According to r²SCAN on HSE06 geometries, B(Al)-Ga(Al) in wurtzite aluminum nitride (charge +1, spin 1/2, about C1 symmetry, nucleus: N with 4 Al at 1.87 to 1.90 Å, 2.9 Å from the atom with the most spin, the lower in isotropic coupling's size of 2 such) has a ¹⁴N nuclear quadrupole coupling constant of 0.14 MHz and a Voronoi spin population of the atom of 0.043 electrons.